- Cs9In5As8 (Ccce): r²SCAN+rVV10 ΔH$_f$ -0.6 eV per atom